compound & symmetry & system & method & result \\
\hline
cubic Fe-Co-Rh compound Fe$_2$CoRh & Fm$\bar{3}$m, no. 225 & - & G0W0 from PBEsol & lifetime of electrons at 2 eV by G0W0 from PBEsol 2.0 fs; inelastic mean free path of electrons at 2 eV by G0W0 from PBEsol 1.6 nm; inelastic mean free path of electrons at 5 eV by G0W0 from PBEsol 1.1 nm; lifetime of holes at 2 eV by G0W0 from PBEsol 4.9 fs; inelastic mean free path of holes at 2 eV by G0W0 from PBEsol 0.9 nm; ratio of majority to minority electrons' paths at 2 eV by G0W0 from PBEsol 18.1 \\
Fe2CoNi & Fm-3m & - & G0W0 from PBEsol & lifetime of electrons at 2 eV by G0W0 from PBEsol 2.0 fs; inelastic mean free path of electrons at 2 eV by G0W0 from PBEsol 1.4 nm; inelastic mean free path of electrons at 5 eV by G0W0 from PBEsol 1.1 nm; lifetime of holes at 2 eV by G0W0 from PBEsol 3.1 fs; inelastic mean free path of holes at 2 eV by G0W0 from PBEsol 0.6 nm; ratio of majority to minority electrons' paths at 2 eV by G0W0 from PBEsol 20.6 \\
orthorhombic YGe$_3$ (yttrium germanide) & Cmcm, no. 63 & start: PBEsol & G0W0 from PBEsol & lifetime of electrons at 2 eV by G0W0 from PBEsol 15.5 fs; inelastic mean free path of electrons at 2 eV by G0W0 from PBEsol 9.6 nm; lifetime of holes at 2 eV by G0W0 from PBEsol 8.3 fs; inelastic mean free path of holes at 2 eV by G0W0 from PBEsol 4.4 nm; inelastic mean free path of electrons at 5 eV by G0W0 from PBEsol 1.3 nm \\
Fe3Pd2 & I4/mmm & - & G0W0 from PBEsol & lifetime of electrons at 2 eV by G0W0 from PBEsol 1.9 fs; inelastic mean free path of electrons at 2 eV by G0W0 from PBEsol 1.0 nm; inelastic mean free path of electrons at 5 eV by G0W0 from PBEsol 1.2 nm; lifetime of holes at 2 eV by G0W0 from PBEsol 3.6 fs; inelastic mean free path of holes at 2 eV by G0W0 from PBEsol 0.9 nm; ratio of majority to minority electrons' paths at 2 eV by G0W0 from PBEsol 32.0 \\